First-principles data

self-trapped holes (a peroxide at charge +2) in amorphous InGaZnO4, on atoms within a few Å of an O site at the top of the valence band, originally bonded to Zn at 1.89 Å, Zn at 1.98 Å, Zn at 2.00 Å, Zn at 2.00 Å by HISS (remark: a learned potential made the glass; not checked against measurements, and a related check on crystals missed; one site in one model) => transition level below conduction band (+2/0) 2.10 eV, transition level above valence band (+2/0) 1.19 eV